When a nitrogen vacancy paired with a manganese-for-gallium substitution in gallium nitride (GaN) (charge +3, spin 2, about Cs symmetry, nucleus: Ga with 4 N at 1.92 to 1.95 Å, 3.26 Å from the atom with the most spin, mean of 2 alike) is calculated with DD-PBE0 on HSE06 geometries (remark: the isotropic part lacks core polarization), the Fermi contact term for ⁶⁹Ga is 18.7 MHz and the dipolar hyperfine coupling T(⁶⁹Ga) (A∥ = A<sub>iso</sub> + 2T) is 1.42 MHz.
When vanadium (V, which isn't a vacancy) on Ga's site in β-Ga2O3 in C2/m (charge +1, spin 1/2, on the Ga site with 6 O at a mean 2.00 Å, about Cs symmetry, nucleus: Ga with 4 O at 1.82 to 1.87 Å, 3.32 Å from the atom with the most spin, mean of 2 alike) is calculated with HSE06 hybrid DFT (remark: the isotropic part lacks core polarization), the Fermi contact term for ⁶⁹Ga is 44.9 MHz and the dipolar hyperfine coupling T(⁶⁹Ga) (A∥ = A<sub>iso</sub> + 2T) is 2.23 MHz.